Crystal & Symmetry & Case & Method & Remark & Isotropic HFCC of ²⁹Si [MHz] & Axial component b of the ²⁹Si hyperfine tensor (A∥ = a + 2b) [MHz] \\
\hline
diamond cubic Si & Fd-3m & interstitial Mg, charge +1, spin 1/2, about Td symmetry, nucleus: Si with 4 Si at 2.34 to 2.44 Å and 1 Mg at 2.50 Å, 2.5 Å from the atom with the most spin, mean of 4 alike & PBEsol on HSE06 geometries & probably depends on the cell's size; sensitive to the k-mesh; the isotropic part lacks core polarization & -28.1 & 0.08 \\
4H-SiC & P6_3mc & beryllium at the silicon position neighboring chlorine at the carbon position (BeSi–ClC), 4H polytype, charge 0, spin 1/2, on the hexagonal site of C and the quasi-cubic site of Si, about C1 symmetry, nucleus: Si with 4 C at 1.88 to 1.89 Å and 1 Si at 2.63 Å, 2.63 Å from the atom with the most spin & DFT-HSE06 & rough, as it's sensitive to the k-mesh; the isotropic part lacks core polarization & -37.8 & -1.45 \\
α-quartz SiO2 & P3_221 & aluminum at the silicon position neighboring gallium at the silicon position (AlSi–GaSi), charge -1, spin 1/2, about C1 symmetry, nucleus: Si with 4 O at 1.58 to 1.62 Å, 3.91 Å from the atom with the most spin & DFT-HSE06 & the isotropic part lacks core polarization & 1.16 & -0.32 \\